Task: estimate the r²SCAN+rVV10 result for Al2B3N4P in R3m.
Answer: electronic density of states near the Fermi level (within about 0.2 eV) 0.056 states/eV per atom

Task: estimate the LDA result for Fe2 Mn3 O5 in No. 166.
Answer: electronic density of states near the Fermi level (within about 0.2 eV) 0.705 states/eV per atom, spin polarisation of the electronic states near the Fermi level -5.14 % and largest single-site spin moment (m_max) 4.282 Bohr magnetons

Task: estimate the AM05 result for cubic Laves phase CaPt₂.
Answer: electronic density of states near the Fermi level (within about 0.2 eV) 0.685 states/eV per atom

Task: estimate the PBE+D3 result for Ga2 In1 P2 Sb1 in No. 156.
Answer: electronic density of states near the Fermi level (within about 0.2 eV) 0.143 states/eV per atom

Task: estimate the PBE result for W2Mo3 in C2/m (+1% uniaxial strain along [001]).
Answer: electronic density of states near the Fermi level (within about 0.2 eV) 0.575 states/eV per atom, E_strain 1.490 meV atom⁻¹ and σ (uniaxial, tension positive) 2.850 GPa

Q: What does revPBE give for B4 Ru1 in No. 58 (at 4 gigapascals)?
A: The electronic density of states near the Fermi level (within about 0.2 eV) is 0.241 states/eV per atom.

Task: estimate the PBE+rVV10L result for PdSn4 in Ccce (on the lattice of AuSn4) (remark: doubtful).
Answer: electronic density of states near the Fermi level (within about 0.2 eV) 0.457 states/eV per atom

Q: What does r2SCAN give for Bi2 Ni1 Pd1 in No. 164?
A: The electronic density of states near the Fermi level (within about 0.2 eV) is 0.581 states/eV per atom and the average Fermi velocity is 6.616 10⁵ m/s.

Q: What does r2SCAN give for Cu3Au-type Nb₃Si (lattice fixed to that of Nb₃Ge) (remark: doubtful)?
A: The electronic density of states near the Fermi level (within about 0.2 eV) is 0.897 states/eV per atom and the average Fermi velocity is 3.050 10⁵ m/s.

Task: estimate the PBEsol result for Ni1 P1 Tm1 in No. 216.
Answer: electronic density of states near the Fermi level (within about 0.2 eV) 3.024 states/eV per atom, average Fermi velocity 0.523 10⁵ m/s, spin polarisation of the electronic states near the Fermi level -91.69 % and largest single-site spin moment (m_max) 1.550 Bohr magnetons

Task: estimate the PBE result for face-centered cubic Au (+0.8% uniaxial strain parallel to [001]).
Answer: electronic density of states near the Fermi level (within about 0.2 eV) 0.293 states/eV per atom, average Fermi velocity 13.28 10⁵ m/s, E_strain 0.126 meV atom⁻¹ and σ (uniaxial, tension positive) 0.270 GPa

Task: estimate the PBEsol result for Ni1 Ti2 Zn1 in No. 123.
Answer: electronic density of states near the Fermi level (within about 0.2 eV) 1.225 states/eV per atom and average Fermi velocity 2.093 10⁵ m/s